## unsupported 8-cation-layer (101) slab cleaved from ferroelectric o-HfO2 (Pca21), c as the polar axis, uptake of 3 HCl per surface in a 36 Å² cell
r2SCAN+rVV10 results
remark: not checked against measurements; it may have no barrier to the lower form; only metastable
mean distance from OH to its 2 neighboring cations at the surface with negative polarization charge: 2.10 Å
average Bader charge of OH coordinated to 2 cations on the negatively polarized surface: -0.66 e
average cation–H2O bond length for 1-fold coordinated H2O on the negative polar surface: 2.27 Å
mean atoms-in-molecules (AIM) charge of H2O linked to 1 cation on the negatively poled face: 0.01 e